Simulation summary

According to PBEsol, the F(O) defect (site 2 of 4) in VZrO4 [No. 12] (12.5% F) has a net magnetic moment of the simulation cell (spin only) of 3 μ_B and a largest atomic spin magnetic moment of 1.443 μ_B.

According to PBEsol, the V(Hg)^{0} defect (site 1 of 2) in ZnHg2Se3 [No. 156] (24-atom cell) (remark: doubtful: the moment doesn't fit the electron count, so bands are partly filled on this k-mesh) has a net magnetic moment of the simulation cell (spin only) of 0.733 μ_B and a largest atomic spin magnetic moment of 0.087 μ_B.

According to rev-vdW-DF2, the V(Rb)^{0} defect in LiRbCl2 [No. 63] (48-atom cell) (remark: doubtful: the moment doesn't fit the electron count, so bands are partly filled on this k-mesh) has a net magnetic moment of the simulation cell (spin only) of 0.865 μ_B and a largest atomic spin magnetic moment of 0.080 μ_B.

According to PBEsol, the Vac(Mg)^{0} defect (site 3 of 3) in VMg5O6 [No. 12] (36-atom cell) has a net magnetic moment of the simulation cell (spin only) of 7 μ_B and a largest atomic spin magnetic moment of 1.843 μ_B.

According to PBEsol, the F(Si) defect in Si (1 in 32) has a net magnetic moment of the simulation cell (spin only) of 1.002 μ_B and a largest atomic spin magnetic moment of 0.188 μ_B.

At the r2SCAN level, the V(As)^{0} defect in MnBaAs2O8 [No. 12] (36-atom cell) (remark: not the ground state) shows a net magnetic moment of the simulation cell (spin only) of 8 μ_B and a largest atomic spin magnetic moment of 2.791 μ_B.

According to mBEEF, the O(F) defect in PdK2F4 [No. 123] (1 in 16) has a net magnetic moment of the simulation cell (spin only) of 1 μ_B and a largest atomic spin magnetic moment of 0.558 μ_B.

At the r2SCAN+rVV10 level, the Au(Mo) defect (6-fold site) in β′-MoO3 (1 in 8) shows a net magnetic moment of the simulation cell (spin only) of 1 μ_B and a largest atomic spin magnetic moment of 0.805 μ_B.

At the LDA level, the Cl(Te) defect in half-Heusler FeTiTe (1 in 16) (remark: doubtful) shows a net magnetic moment of the simulation cell (spin only) of 0.264 μ_B and a largest atomic spin magnetic moment of 0.030 μ_B.

According to PBEsol, As substituting for Te (site 3 of 6) in MgCd2Zn3Te6 [Pmm2] (1 in 12) (remark: doubtful) has a net magnetic moment of the simulation cell (spin only) of 0.401 μ_B and a largest atomic spin magnetic moment of 0.056 μ_B.

According to LDA, the Ga(i)^{0} defect in GaNbF6 [No. 149] (24-atom cell) has a net magnetic moment of the simulation cell (spin only) of 1 μ_B and a largest atomic spin magnetic moment of 0.279 μ_B.

According to r2SCAN+D3(BJ), Ga substituting for Ge (site 2 of 2) in GeNO2 [Pm] (1 in 8) has a net magnetic moment of the simulation cell (spin only) of 1 μ_B and a largest atomic spin magnetic moment of 0.689 μ_B.

According to r2SCAN+rVV10, the Ga(Ge) defect in Na2GeS3 [No. 14] (12.5% Ga) has a net magnetic moment of the simulation cell (spin only) of 1 μ_B and a largest atomic spin magnetic moment of 0.360 μ_B.

At the PBEsol level, the Ti(Cu) defect in Cu3N [No. 221] (1 in 24) (remark: doubtful: the cell isn't fully relaxed) shows a net magnetic moment of the simulation cell (spin only) of 0.199 μ_B and a largest atomic spin magnetic moment of 0.075 μ_B.

According to PBEsol, a neutral Sc vacancy (3-fold site) in Sc4N2Se3 [C2/m] (27-atom cell) has a net magnetic moment of the simulation cell (spin only) of 0.913 μ_B and a largest atomic spin magnetic moment of 0.327 μ_B.

According to r2SCAN+rVV10, In substituting for Sr in Sr4GeS5 [I4] (1 in 16) has a net magnetic moment of the simulation cell (spin only) of 1 μ_B and a largest atomic spin magnetic moment of 0.290 μ_B.